PBEsol run on Ca3Zn11 (Immm) finished: lattice constant a = 4.319 Å, lattice constant b = 8.883 Å, lattice constant c = 12.86 Å, density = 5.650 g/cm³, mean distance to the nearest neighbour = 2.648 Å, mean distance from Ca to its 17 nearest neighbours = 3.224 Å
r2SCAN+rVV10 run on 2H-NbS₂ (P6₃/mmc), magnesium at the niobium position (Mg_Nb), 1/8 substitution finished: lattice constant a = 3.364 Å, lattice constant c = 11.93 Å, mean distance from the doped site to its 6 nearest neighbours = 2.555 Å, change in volume per atom = 0.671 %
r2SCAN run on Al1 B1 N1 P1 (Pmc2₁) finished: lattice constant a = 3.228 Å, lattice constant b = 5.721 Å, lattice constant c = 5.015 Å
r2SCAN run on Ir3 Nb1 (Pm-3m), tungsten at the niobium position (W_Nb), 1/8 substitution finished: lattice constant a = 3.900 Å, mean distance from the doped site to its 12 nearest neighbours = 2.737 Å, change in volume per atom = -0.264 %
r2SCAN run on Ca2 Hf1 P3 Pt7 (F222), palladium at the platinum position (Pd_Pt) (site 2 of 4), 1/14 substitution finished: lattice constant a = 5.728 Å, lattice constant b = 5.734 Å, lattice constant c = 27.23 Å, mean distance from the doped site to its 3 nearest neighbours = 2.335 Å, change in volume per atom = 0.035 %
r2SCAN+D3(BJ) run on sulphotsumoite (Bi3Te2S), Al substituting for Bi (next to 3 S), 1 in 18 finished: lattice constant a = 4.306 Å, lattice constant c = 23.98 Å, mean distance from the doped site to its 3 nearest neighbours = 2.233 Å, change in volume per atom = -0.046 %
r2SCAN run on Cu2 S4 Sn1 Zn1 (I-4) finished: lattice constant a = 5.414 Å, lattice constant c = 10.82 Å [experiment: a = 5.411, c = 10.831 Å (powder, XRD)]
r2SCAN run on Al2 Ti1 V1 (P4/mmm) finished: lattice constant a = 2.734 Å, lattice constant c = 8.036 Å